Simulation summary

Formula, Space group, Case, Theory, Remark, Formation energy at the VBM for charge state +2 [eV], Formation energy at the VBM for charge state +1 [eV], Formation energy at the VBM for charge state 0 [eV], Formation energy at the VBM for charge state -1 [eV], Formation energy at the VBM for charge state -2 [eV], Defect formation energy E^f for a mid-gap Fermi level [eV]
cubic Zn3MgSe4, P-43m, "Re_Mg, ordered alloy phase, chemical potential of rhenium set to 0 eV and of magnesium to 0 eV, measured from their elemental values", r2SCAN with HSE06 band edges, not checked against measurements, 3.27, 4.06, 5.92, 8.67, 12.05, 5.38
monoclinic Al7ScN8, Cm, "vanadium substitutional on Al, ordered alloy structure, 2a position with 4 bonds to N averaging 1.91 Å in the host, growth conditions minimizing the defect formation energy, μ − μ(element) = -0.57 eV for V and -1.12 eV for Al", r2SCAN with HSE06 band edges, the host itself is unstable; the chemical potentials are unsure; not checked against measurements, -3.37, -1.55, 1.21, 5.55, 10.70, 1.12